Simulation summary

When monoclinic Cu2O5Y2(100) (C2/m) (11.5 Å film) is calculated with DFT (LDA), the WF is 5.41 eV.
We ran rev-vdW-DF2 on orthorhombic HgS (mercuric sulfide) (Pnma) and found that its directionally averaged hole effective mass (harmonic mean) is 0.751 m_e, its isotropic shear modulus μ (Hill approximation) is 10.72 GPa, its VRH Young's modulus is 27.82 GPa and its ν (Hill average) is 0.297.